Simulation summary

MS2 run on fluorite-type CuAl2 finished: calculated energy band gap = 0.0 eV; vs measured: CuAl2 (CuAl2 type, I4/mcm): band gap 0 eV (a metal, no gap)
WC run on TiVB2 [#38], 1 + 1 superlattice (remark: doubtful: it includes the strain energy of another functional's geometry) finished: formation energy per atom = -0.9 eV per atom